Computed values

## Au2GeBi2 (P-1)
r2SCAN results
lowest optical phonon at the zone centre (negative if imaginary): 29.40 cm⁻¹

## PtTiBa (P4/nmm)
PBEsol results
lowest optical phonon at the zone centre (negative if imaginary): 59.52 cm⁻¹

## Fe5As (Cmmm)
PBEsol results
lowest optical phonon at the zone centre (negative if imaginary): 97.71 cm⁻¹

## SnGa2Au2 (P6_3/mmc)
PET-MAD-S 1.6 (machine-learned potential) results
lowest optical phonon at the zone centre (negative if imaginary): 28.94 cm⁻¹

## Ta3VN4 (P-6m2)
SG4 results
lowest optical phonon at the zone centre (negative if imaginary): 106.8 cm⁻¹

## InZnLa6 (I4/mmm)
SevenNet-l3i5 (machine-learned potential) results
remark: doubtful: it relaxed to a cell whose proportions differ from the given one's by over 8%
lowest optical phonon at the zone centre (negative if imaginary): 15.68 cm⁻¹

## AgCs2Cl (Cmcm)
MACE-MPA-0 (machine-learned potential) results
lowest optical phonon at the zone centre (negative if imaginary): 16.63 cm⁻¹

## AlAg3La (I4mm)
PET-OMAD-S (machine-learned potential) results
remark: doubtful: it relaxed to a cell whose proportions differ from the given one's by over 8%
lowest optical phonon at the zone centre (negative if imaginary): 81.24 cm⁻¹